Computed values

| formula | space group | case | method | remark | spin-up minus spin-down p occupation in the atom's PAW sphere [electrons] |
|---|---|---|---|---|---|
| m-zirconia | - | defect pair of a niobium dopant on a zirconium site and a nitrogen dopant on an oxygen site, charge +1, spin 1/2, on the O site with 3 Zr at a mean 2.09 Å, about C1 symmetry, nucleus: O with 3 Zr at 2.06 to 2.15 Å, 2.82 Å from the atom with the most spin | HSE | this charge is never the stable one | 0.018 |
| alpha-alumina | - | iridium dopant on an aluminum site, charge +3, spin 3/2, about C3 symmetry, nucleus: O with 3 Al at 1.92 to 2.15 Å and 1 Ir at 1.94 Å, 1.94 Å from the atom with the most spin, mean of 3 alike | HSE | - | 0.074 |
| MgO | Fm-3m | N on O's site next to a vacancy of Mg, charge +1, spin 1, about Cs symmetry, nucleus: O with 5 Mg at 1.98 to 2.07 Å, 2.54 Å from the atom with the most spin, mean of 2 alike | HSE | - | 0.046 |
| wurtzite gallium nitride | - | defect pair of a phosphorus dopant on a nitrogen site and a boron dopant on a gallium site, charge +1, spin 1/2, about Cs symmetry, nucleus: N with 1 B at 1.58 Å and 3 Ga at 2.00 to 2.09 Å, 2.87 Å from the atom with the most spin | HSE | this charge is never the stable one | 0.070 |